We ran SevenNet-0+D3(BJ) (machine-learned potential) on ordered WS₁.₅Se₀.₅ (#26) and found that its formation energy is -0.92 eV per atom.

When WMoNbS₆ (#1) is calculated with MACE-MPA-0 (machine-learned potential) (remark: doubtful: it includes the strain energy of another functional's geometry), the formation energy is -0.87 eV per atom.

When Ga₄BaSe₇ (#7) is calculated with PBE+D4 (remark: doubtful: it includes the strain energy of another functional's geometry), the formation energy is -0.86 eV per atom.

When Ca4F6BrCl (Pm) is calculated with PET-MAD-S 1.6 (machine-learned potential), the formation energy is -3.81 eV per atom.

We ran PBE on VAgCs₂O₄ (#36) (remark: doubtful: it includes the strain energy of another functional's geometry) and found that its formation energy is -1.80 eV per atom.

We ran PBEsol on InAlO3 (R32) and found that its formation energy is -2.32 eV per atom.

When zircon-type YAsO₄ is calculated with PBEsol, the formation energy is -2.48 eV per atom.

When ordered Zr₀.₅Ti₀.₅Li (#74) is calculated with PBEsol, the formation energy is 0.12 eV per atom.

When hexagonal MoP is calculated with PBEsol (remark: doubtful: it includes the strain energy of another functional's geometry), the formation energy is -0.76 eV per atom.

We ran LDA on ordered In₀.₃₇₅Ga₀.₆₂₅As (#38) and found that its formation energy is -0.26 eV per atom.

We ran MACE-MPA-0 (machine-learned potential) on ordered Zr₀.₅Ti₀.₅O₂ (#7) and found that its formation energy is -3.34 eV per atom. When ZrTiO4 (Pbcn) is measured, the formation enthalpy is -2024.1 kJ/mol (298 K).

We ran LDA on Sb₃GaSe₄Te₂ (#8) (remark: doubtful: it includes the strain energy of another functional's geometry) and found that its formation energy is -0.22 eV per atom.